{"formula": "La₅Si₃O", "sg": "P6₃/mcm, No. 193", "case": "F-for-O substitution (F_O), 1 in 4", "xc": "DFT (r2SCAN)", "density of states within about 0.4 eV of the Fermi energy [states/eV per atom]": 0.577}
{"formula": "Bi2Se2Te", "sg": "R3m", "case": "sheet, 2 layers", "xc": "DFT (LDA)", "remark": "doubtful", "electron affinity (EA) [eV]": 4.58}
{"formula": "Rh₂AgSe₄", "sg": "I4₁/amd, No. 141", "xc": "DFT (r2SCAN)", "density of states within about 0.4 eV of the Fermi energy [states/eV per atom]": 0.499}
{"formula": "MgMnPd₆", "sg": "I4mm, No. 107", "xc": "AM05", "net spin moment [Bohr magnetons per atom]": 0.57}
{"formula": "(100)-oriented LaCuIn₃ surface", "sg": "I4mm, No. 107", "case": "4.5 Å film", "xc": "WC", "remark": "doubtful: it includes the strain energy of another functional's geometry", "E_surf [J/m^2]": 1.00}
{"formula": "Y5InTe4", "case": "(001) film, about 9 Å thick (on the ordered crystal's own axes), with Al for the outermost In", "xc": "DFT-PBEsol", "density of states within about 0.2 eV of the Fermi energy [states/eV per atom]": 0.429}
{"formula": "IrCoGe₂", "sg": "P4/mmm, No. 123", "xc": "DFT (LDA)", "density of states within about 0.2 eV of the Fermi energy [states/eV per atom]": 0.837, "mean carrier speed at the Fermi energy [10⁵ m/s]": 3.795, "spin polarization ratio near the Fermi energy [%]": -7.77, "largest single-site spin moment (m_max) [μB]": 0.169}
{"formula": "Hf₂TiNi₄Ge₄", "sg": "Immm, No. 71", "case": "neutral Ni-on-Ge antisite defect (Ni_Ge) (9-fold site), 33-atom cell", "xc": "DFT (r2SCAN)", "mean radial shift ⟨Δr⟩ of the defect's first neighbours (negative if inward) [Å]": -0.063, "maximum atomic displacement in the host lattice [Å]": 0.506}
{"formula": "Zr2CuP", "sg": "Amm2", "case": "neutral Zr vacancy (next to 4 Cu and 3 P), 28-atom cell, from the pure elements", "xc": "MACE-MPA-0 (machine-learned potential)", "ΔE_f [eV]": 2.75}
{"formula": "Fe3Co8Ga5", "sg": "R-3m", "case": "neutral Ga-on-Fe antisite (site 1 of 2), 48-atom cell, from the pure elements", "xc": "DFT-PBEsol", "ΔE_f [eV]": -0.20}
{"formula": "(010)-oriented Ca₃Co₄Ga₂ surface", "sg": "C2/m, No. 12", "case": "4.1 Å film", "xc": "DFT-PBEsol", "net spin moment [Bohr magnetons per atom]": 0.50}
{"formula": "CsPH", "sg": "P1", "case": "Ba substituting for Cs (10-fold site), 1 in 12", "xc": "r²SCAN+D4", "substitutional energy [eV]": 0.09}
{"formula": "CrB₂", "sg": "P6₃/mmc, No. 194", "case": "neutral vacant B site (Va_B) (site 1 of 3), 48-atom cell", "xc": "DFT-PBEsol", "density of states within about 0.4 eV of the Fermi energy [states/eV per atom]": 0.408}
{"formula": "CrCu3Se4", "sg": "P-43m", "xc": "v2-sregTM", "density of states within about 0.4 eV of the Fermi energy [states/eV per atom]": 0.363, "spin polarization ratio near the Fermi energy [%]": 67.51, "largest single-site spin moment (m_max) [μB]": 1.459}
{"formula": "(010)-oriented Ir₃Zn₂Ga surface", "sg": "Cmmm, No. 65", "case": "6.4 Å film", "xc": "DFT (r2SCAN)", "average nearest-neighbor distance [Å]": 2.570, "separation of the film's two opposite outermost atomic planes [Å]": 4.491, "shortest interatomic distance [Å]": 2.527}
{"formula": "Sc6RuCo", "sg": "I4/mmm", "case": "(100) surface, 6.7 Å film", "xc": "hybrid DFT (HSE06)", "remark": "doubtful", "electron work function [eV]": 3.35}